According to LDA, tetragonal CuSn2SbCl8 (P4mm) has an energy of formation of -0.76 eV per atom.

At the revTPSS level, rhombohedral LaCo3B4O12 (R32) shows a mean electron mass of 1.91 electron masses.